Formula & Symmetry & Case & experiment & Functional & Remark & Result \\
\hline
CaLaFe4Si4 & P4/mmm & - & - & r2SCAN meta-GGA & - & E$_f$ -0.33 eV atom⁻¹ \\
Ga$_3$BN$_3$Sb & Cm & under 9 GPa & - & WC & - & computed band gap E$_g$ 0.00 eV \\
IrIn$_2$BiO$_8$ & Cmmm & under biaxial strain of +1.6% in the (001) plane & - & TPSS & - & average DOS within approximately ±0.4 eV of the Fermi level 0.201 states/eV per atom; spin polarisation in the vicinity of the Fermi level 22.32 %; highest spin moment of any atom 0.988 μ_B \\
BaIrPbO$_6$ & P312 & - & - & r2SCAN meta-GGA & - & E$_f$ -1.40 eV atom⁻¹ \\
chalcopyrite AgInSe2 & I-42d & +0.8% uniaxial strain along [001] & unstrained AgInSe2 (chalcopyrite, I-42d): refractive index = 2.62 (at 10600 nm) & B1WC & - & optical absorption threshold at 10 per micron 2.207 eV; reflectivity at 589 nm 24.67 %; index of refraction n for 589 nm light 2.908; extinction coefficient κ (λ = 589 nm) 0.412; index of refraction n for 193 nm light 2.343; extinction coefficient κ (λ = 193 nm) 1.487 \\
VIr4Pd3 & I4/mmm & on the lattice of VIr4Ni3 & - & v2-sregTM & - & average DOS within approximately ±0.2 eV of the Fermi level 0.771 states/eV per atom \\
Ba$_2$LaTaO$_6$ & R$\bar{3}$ & under uniaxial strain of +1.5% in the [1$\bar{1}$00] direction & - & r2SCAN meta-GGA & doubtful & directionally averaged hole effective mass (harmonic mean) 1.655 mₑ \\
V4WRu & P4/mmm & - & - & r2SCAN meta-GGA & - & atomic volume 13.7 Å^3/atom \\